Calculated properties

Task: estimate the optB88-vdW on rev-vdW-DF2 geometries result for an ordered monolayer of the phosphonic acid C18H39O3P (R-PO(OH)2 → RPO3* + H2, R = octadecyl) on (111) face of bare gold (remark: not checked against measurements; without the herringbone reconstruction; a small difference, which magnifies errors).
Answer: differential reaction energy per molecule from 3.43 to 3.92 molecules/nm² (negative = favorable) -1.1 eV and differential reaction energy per molecule from 3.92 to 4.58 molecules/nm² (negative = favorable) -1.2 eV